Simulation summary

Calculations on an indium atom occupying a hafnium lattice site complexed with a lithium interstitial defect in monoclinic HfO$_2$ [P2$_1$/c] (charge -1, spin 1/2, about C1 symmetry, nucleus: Hf with 7 O at 2.04 to 2.24 Å, 3.6 Å from the atom with the most spin) with DFT-HSE06 (remark: hardly checked against measurements for such a metal; this charge is never the stable one; the orbital term is left out, and may be large; the isotropic part lacks core polarization) yield a smallest-magnitude principal value of the ¹⁷⁷Hf hyperfine tensor of 9.21 MHz, a hafnium-177 hyperfine interaction tensor eigenvalue with the middle absolute value of 10.1 MHz and a ¹⁷⁷Hf principal hyperfine coupling constant (largest in magnitude) of 10.3 MHz.